{"formula": "Ag3FeF7", "sg": "Cmmm", "xc": "r²SCAN+U", "volume [Å³/atom]": 14.1}
{"formula": "Zn2(O2)F4", "sg": "C2/m", "xc": "r²SCAN+rVV10", "volume [Å³/atom]": 12.7}